Q: What does r2SCAN give for CdGeAs2 [Aem2, No. 39] ((100) biaxial strain, ε = +0.8%)?
A: The longest distance from Cd to its first shell of neighbours is 2.694 Å and the strain normal to the (100) plane is -0.570 %.